Computed values

Compound  Space group  expt.  Method  Result
(331)-oriented cubic Laves phase YRh₂ surface  -  -  r2SCAN  specific surface energy 1.89 J m-2
AgZn₂AlS₄  I-42m  -  HSE06  calculated E_gap 3.14 eV
VB₃  C2/m  -  r2SCAN  phonon-limited resistivity at 300 K along the most conductive direction (r2SCAN, with any spin-orbit correction) 8.61 μΩ cm
4H-SiC  -  Young's modulus 440 GPa (4-layer polytype, ceramic, mixed 4H/6H, powder with 0.22 wt% O, 3.19 g/cm3); SiC (α, P63mc): shear modulus 177 GPa (ceramic, sintered)  r2SCAN  shear modulus μ 202 GPa; modulus of elasticity in tension 468 GPa
AgCuCdSnSe₄  I-4  -  r2SCAN  incompressibility 55 GPa
In₂SiS₃  P-1  -  r2SCAN+rVV10 with the gap of HSE06, with independent particles  largest principal refractive index in the long-wavelength limit 2.99; effective single-oscillator energy 3.9 eV
(3-1-21)-oriented Sr₆Nb₇O₂₁ surface  R-3  -  r2SCAN  specific surface energy 1.38 J m-2
Sr3Al3N5  P-1  -  r2SCAN  electronic dielectric permittivity ε_el (r2SCAN meta-GGA) 4.89
Ti2AlGe3  Pmmn  -  r2SCAN  ρ 5.92 g/cm^3; energy above the lowest-energy combination of other phases 31 meV/atom; energy of cohesion 4.54 eV atom⁻¹; DOS(E_F) 0.34 per eV per atom
RbRhPb₄  I4/mcm  -  r2SCAN  net magnetic moment μ 0.00 μB/atom
ordered GaTe₀.₂₅Se₀.₇₅  Cm  -  r2SCAN+rVV10  V/N 26.1 A^3/atom
Hf₃N₄  Pnma  -  r2SCAN+rVV10  E_f -1.88 eV atom⁻¹